2H-AlN, vacancy–hafnium complex (V_N–Hf_Al), charge 0, spin 1, about Cs symmetry, nucleus: Al with 3 N at 1.90 to 1.92 Å, 2.92 Å from the atom with the most spin, mean of 2 alike / PBEsol on HSE06 geometries (remark: the isotropic part lacks core polarization) / isotropic ²⁷Al hyperfine coupling a 100 MHz / axial ²⁷Al hyperfine coupling b (A∥ = a + 2b) 7.97 MHz
alpha-Al2O3 (R-3c), Ca on Al's site next to Ge on Al's site, charge +2, spin 1, about C1 symmetry, nucleus: Al with 6 O at 1.80 to 2.19 Å, 2.19 Å from the atom with the most spin / PBEsol on HSE06 geometries (remark: the isotropic part lacks core polarization) / isotropic ²⁷Al hyperfine coupling a -6.85 MHz / axial ²⁷Al hyperfine coupling b (A∥ = a + 2b) 0.08 MHz